Simulation summary

amorphous SiO2 with 4.1 OH per nm², those unreacted O-H bonds that were held in place (3 per cell) around the step O-H* + O-Hf(OMe)3* → (O)2Hf(OMe)2* + MeOH (earlier: Hf(OMe)4 monomer binds at O-H and loses OMe as MeOH), 1.5 nm² cell
functional: finite-field PBEsol
remark: not checked against measurements; one small patch, and a learned potential made the glass; the product may have lower forms; each bond is taken as a local mode
total integrated IR intensity of their stretching bands after the step (out-of-plane polarization): 317 km/mol